Simulation summary

diamond cubic Si (space group Fd-3m, No. 227), Bi-C pair (Bi_{Si}–C_{Si}), N↑ − N↓ equivalent to 1 μB at q = 0 and 0 μB at q = -1 | DD-r2SCAN (remark: from an extrapolated curve; such barriers missed their lab check, and real ones can be far lower) | height of the crossing point above the initial-state minimum in the configuration coordinate diagram, electron capture at q = 0 0.00 eV | classical hole capture barrier at charge -1 from the configuration coordinate diagram 1.51 eV